{"compound": "complex formation in water (C4H6O6 + [Ge(OH)6]²⁻ → [Ge(C4H3O6)(OH)3]²⁻ + 3 H2O)", "system": "ligand, in any protonation state: L-tartrate", "method": "LC-ωPBE-D3(BJ)/SMD//B3LYP-D4 with no outer waters", "remark": "not checked against measurements, and ωB97M-V/SMD's mean absolute error on binding constants is 8.1 log units", "common logarithm of the reaction equilibrium constant at 25 °C": 30.9}
{"compound": "solution-phase exchange [Sb(OH)4]⁻ + C3H4O4 ⇄ [Sb(C3H2O4)(OH)2(H2O)]⁻ + H2O (solvent: water)", "system": "ligand, in any protonation state: malonate", "method": "PBE0-D3(BJ)/SMD//B3LYP-D4 with 12 explicit outer waters", "remark": "not checked against measurements, and ωB97M-V/SMD's mean absolute error on binding constants is 1.8 log units", "common logarithm of the reaction equilibrium constant at 25 °C": 8.1}
{"compound": "the aqueous equilibrium [Sn(OH)4(H2O)2] + Cl⁻ + H⁺ ⇌ [SnCl(OH)3(H2O)2] + H2O", "method": "r2SCAN-D4/SMD//B3LYP-D4 with 12 explicit outer waters", "remark": "not checked against measurements, and ωB97M-V/SMD's mean absolute error on binding constants is 1.8 log units", "common logarithm of the reaction equilibrium constant at 25 °C": 2.4}
{"compound": "reaction of [WO2Cl(OH)3]²⁻ with Cl⁻ and H⁺ in water to give [WO2Cl2(OH)2]²⁻ and H2O", "method": "r2SCAN-D4/SMD//B3LYP-D4 with no outer waters and a literature proton hydration energy", "remark": "not checked against measurements, and ωB97M-V/SMD's mean absolute error on binding constants is 8.1 log units", "common logarithm of the reaction equilibrium constant at 25 °C": 10.9}